Simulation summary

Pt₂PbGe₂ (P6₃/mmc); PET-MAD-S 1.6 (machine-learned potential); elastic tensor component C44: 34.85 GPa; Poisson's ratio ν_H in the Hill approximation: 0.354; longitudinal acoustic velocity (polycrystalline average): 3.471 km/s; aggregate shear-wave velocity V_S: 1.651 km/s; Θ_D (elastic): 204.5 K
Ta₅MoCo₄ (P4/mmm); MACE-MPA-0 (machine-learned potential); elastic tensor component C44: 42.48 GPa; Poisson's ratio ν_H in the Hill approximation: 0.387; longitudinal acoustic velocity (polycrystalline average): 4.436 km/s; aggregate shear-wave velocity V_S: 1.903 km/s; Θ_D (elastic): 261.1 K
TlMgBiI₆ (P312); MACE-MPA-0 (machine-learned potential); elastic tensor component C44: 4.10 GPa; Poisson's ratio ν_H in the Hill approximation: 0.319; longitudinal acoustic velocity (polycrystalline average): 1.905 km/s; aggregate shear-wave velocity V_S: 0.982 km/s; Θ_D (elastic): 91.04 K
Rb₂In₂PbSn (P4mm); MACE-MPA-0 (machine-learned potential); elastic tensor component C44: 5.85 GPa; Poisson's ratio ν_H in the Hill approximation: 0.271; longitudinal acoustic velocity (polycrystalline average): 2.078 km/s; aggregate shear-wave velocity V_S: 1.164 km/s; Θ_D (elastic): 114.6 K
HfTiSb (P-62m); PET-OMAD-S (machine-learned potential); elastic tensor component C44: 65.71 GPa; Poisson's ratio ν_H in the Hill approximation: 0.336; longitudinal acoustic velocity (polycrystalline average): 4.326 km/s; aggregate shear-wave velocity V_S: 2.149 km/s; Θ_D (elastic): 266.2 K
TiIr₃Ga₂ (P4/mmm), under an applied pressure of 5 GPa; SevenNet-l3i5 (machine-learned potential); elastic tensor component C44: 44.90 GPa; Poisson's ratio ν_H in the Hill approximation: 0.407; longitudinal acoustic velocity (polycrystalline average): 4.601 km/s; aggregate shear-wave velocity V_S: 1.819 km/s; Θ_D (elastic): 252.4 K
Cs₂PdNiH₆ (P3̄m1); MACE-MPA-0 (machine-learned potential); elastic tensor component C44: 3.71 GPa; Poisson's ratio ν_H in the Hill approximation: 0.342; longitudinal acoustic velocity (polycrystalline average): 3.243 km/s; aggregate shear-wave velocity V_S: 1.588 km/s; Θ_D (elastic): 209.7 K
Cd4Mg3S6Se (R3m); PET-OMat-S+D3(BJ) (machine-learned potential); elastic tensor component C44: 14.37 GPa; Poisson's ratio ν_H in the Hill approximation: 0.366; longitudinal acoustic velocity (polycrystalline average): 4.524 km/s; aggregate shear-wave velocity V_S: 2.078 km/s; Θ_D (elastic): 240.3 K
TaCu₄Al₃ (P4/mmm); r2SCAN; elastic tensor component C44: 123.4 GPa; Poisson's ratio ν_H in the Hill approximation: 0.280; longitudinal acoustic velocity (polycrystalline average): 5.671 km/s; aggregate shear-wave velocity V_S: 3.136 km/s; Θ_D (elastic): 439.1 K
Ni6IrPt (P4/mmm); SevenNet-l3i5 (machine-learned potential); elastic tensor component C44: 113.0 GPa; Poisson's ratio ν_H in the Hill approximation: 0.351; longitudinal acoustic velocity (polycrystalline average): 5.261 km/s; aggregate shear-wave velocity V_S: 2.523 km/s; Θ_D (elastic): 370.3 K
MoPt₃ (Pm3̄m); HSE12s; elastic tensor component C44: 147.2 GPa; largest local spin magnetic moment μ_spin: 2.023 μ_B; Poisson's ratio ν_H in the Hill approximation: 0.325; longitudinal acoustic velocity (polycrystalline average): 4.714 km/s; aggregate shear-wave velocity V_S: 2.401 km/s; Θ_D (elastic): 322.9 K
CeRuBiO (P4/nmm); MACE-MPA-0 (machine-learned potential); elastic tensor component C44: 56.21 GPa; Poisson's ratio ν_H in the Hill approximation: 0.299; longitudinal acoustic velocity (polycrystalline average): 4.034 km/s; aggregate shear-wave velocity V_S: 2.161 km/s; Θ_D (elastic): 267.2 K
UNi2Sn (Fm-3m); PBEsol; elastic tensor component C44: 42.31 GPa; Poisson's ratio ν_H in the Hill approximation: 0.356; longitudinal acoustic velocity (polycrystalline average): 4.378 km/s; aggregate shear-wave velocity V_S: 2.068 km/s; Θ_D (elastic): 273.7 K
Sr2Pd4ZnGe3 (P-4m2), on the lattice of Sr2Pd4ZnSi3; SevenNet-0 (machine-learned potential); elastic tensor component C44: 21.18 GPa; Poisson's ratio ν_H in the Hill approximation: 0.433; longitudinal acoustic velocity (polycrystalline average): 4.079 km/s; aggregate shear-wave velocity V_S: 1.403 km/s; Θ_D (elastic): 177.7 K
Ti₂Pt₂InSb (I4̄2d); MACE-MPA-0 (machine-learned potential); elastic tensor component C44: 53.90 GPa; Poisson's ratio ν_H in the Hill approximation: 0.331; longitudinal acoustic velocity (polycrystalline average): 4.359 km/s; aggregate shear-wave velocity V_S: 2.190 km/s; Θ_D (elastic): 268.8 K
Y3Pt2Au3 (P-62m); SevenNet-0 (machine-learned potential); elastic tensor component C44: 28.56 GPa; Poisson's ratio ν_H in the Hill approximation: 0.392; longitudinal acoustic velocity (polycrystalline average): 3.195 km/s; aggregate shear-wave velocity V_S: 1.345 km/s; Θ_D (elastic): 161.4 K
IrCo₄Al₅ (P4/mmm); PET-OMat-S (machine-learned potential); elastic tensor component C44: 132.7 GPa; Poisson's ratio ν_H in the Hill approximation: 0.259; longitudinal acoustic velocity (polycrystalline average): 6.478 km/s; aggregate shear-wave velocity V_S: 3.697 km/s; Θ_D (elastic): 533.4 K
TaWNb2Si4P4 (I4mm); PET-OMat-S (machine-learned potential); elastic tensor component C44: 101.1 GPa; Poisson's ratio ν_H in the Hill approximation: 0.227; longitudinal acoustic velocity (polycrystalline average): 6.756 km/s; aggregate shear-wave velocity V_S: 4.014 km/s; Θ_D (elastic): 536.5 K
Hg₃Cd₃SSe₅ (P3m1); Stillinger-Weber (force field); elastic tensor component C44: 22.71 GPa; Poisson's ratio ν_H in the Hill approximation: 0.300; longitudinal acoustic velocity (polycrystalline average): 3.590 km/s; aggregate shear-wave velocity V_S: 1.919 km/s; Θ_D (elastic): 211.8 K
Cd₂SeTe (P3m1); LDA; elastic tensor component C44: 12.54 GPa; Poisson's ratio ν_H in the Hill approximation: 0.363; longitudinal acoustic velocity (polycrystalline average): 3.434 km/s; aggregate shear-wave velocity V_S: 1.592 km/s; Θ_D (elastic): 170.9 K
LiZr₄TiGe₄ (P4/m); SevenNet-l3i5 (machine-learned potential); elastic tensor component C44: 63.36 GPa; Poisson's ratio ν_H in the Hill approximation: 0.306; longitudinal acoustic velocity (polycrystalline average): 5.387 km/s; aggregate shear-wave velocity V_S: 2.848 km/s; Θ_D (elastic): 356.2 K
PbTl₂Se₂O₈ (R3̄m); SevenNet-0 (machine-learned potential); elastic tensor component C44: 3.66 GPa; Poisson's ratio ν_H in the Hill approximation: 0.339; longitudinal acoustic velocity (polycrystalline average): 1.631 km/s; aggregate shear-wave velocity V_S: 0.806 km/s; Θ_D (elastic): 102.4 K
MgZn₃S₃Te (P3m1); PET-MAD-S 1.6+D3(BJ) (machine-learned potential); elastic tensor component C44: 23.06 GPa; Poisson's ratio ν_H in the Hill approximation: 0.313; longitudinal acoustic velocity (polycrystalline average): 4.906 km/s; aggregate shear-wave velocity V_S: 2.560 km/s; Θ_D (elastic): 303.6 K
Sc₂RuIr (Fm3̄m); LDA; elastic tensor component C44: 74.00 GPa; Poisson's ratio ν_H in the Hill approximation: 0.307; longitudinal acoustic velocity (polycrystalline average): 5.351 km/s; aggregate shear-wave velocity V_S: 2.825 km/s; Θ_D (elastic): 376.9 K